First-principles data

Li3B3Te2O12 in Ia-3d, No. 230
functional: r2SCAN
average volume per atom: 8.7 A^3/atom

Li3VSe4 in I-42m, No. 121
functional: r2SCAN
calculated VBM–CBM gap: 1.43 eV